Formula & Space group & Method & Mean Se–neighbor distance (2 nearest neighbors) [angstrom] \\
\hline
monoclinic gallium aluminum selenide GaAlSe$_3$ & Cc & DFT (PBE) & 2.432 \\